Computed values

Crystal & Symmetry & Theory & Result \\
\hline
Ti2CoNi2Si4 & P-3m1 & PBEsol+DMFT & largest long-lived d-shell local moment in the paramagnetic state 0.164 μB; max. d-shell μ$_{inst}$ 1.624 μB; quasiparticle mass renormalization 1.128 \\
BaReF6 & R-3m & DFT-r2SCAN & atomic volume 14.9 Å3/atom \\